Calculated properties

We ran HSE06 hybrid DFT on a regular O atom near the interface of SiO2 on 4H-SiC(1-100) (2.0 Å into the amorphous SiO2 from interface 1, total charge +1, reaction: among the atoms of H in a bond of the channel, a step that breaks C-H and forms O-H) (remark: one path at one site in one model; the products have a lower arrangement; not checked against measurements) and found that its E<sub>FS</sub> − E<sub>IS</sub> is 0.20 eV.
We ran r2SCAN+rVV10 on a normal Hf-O bond near the amorphous HfO<sub>2</sub>/amorphous SiO<sub>2</sub> interface (model 2) (0.9 Å into the amorphous HfO2 from interface 1, total charge 0, reaction: Hf-O + H2O → Hf-OH + H-O) (remark: one path at one site in one model; the bonds that change differ from those named; not checked against measurements) and found that its E<sub>FS</sub> − E<sub>IS</sub> is -0.20 eV.
We ran r2SCAN+rVV10 on a dangling bond of N3≡Ga• type near the SiO<sub>2</sub> interface with both polar faces of Al<sub>0.25</sub>Ga<sub>0.75</sub>N (0.6 Å into the Al0.25Ga0.75N from interface 1, the metal face, (0001), of Al0.25Ga0.75N against SiO2, total charge 0, reaction: among the atoms of Ga-H + HF, a step that breaks Ga-H and F-H and forms Al-F and H-H) (remark: one path at one site in one model; an end point may not be fully relaxed; the path dips below its start; not checked against measurements) and found that its E<sub>FS</sub> − E<sub>IS</sub> is -0.60 eV.
We ran HSE06 hybrid DFT on a normal Si-N bond close to the Si(001)/Si<sub>3</sub>N<sub>4</sub> interface (1.7 Å into the amorphous Si3N4 from interface 2, total charge 0, reaction: among the atoms of Si-N + H2, a step that breaks H-H and forms Si-H and N-H) (remark: one path at one site in one model; not checked against measurements) and found that its E<sub>FS</sub> − E<sub>IS</sub> is 1.26 eV.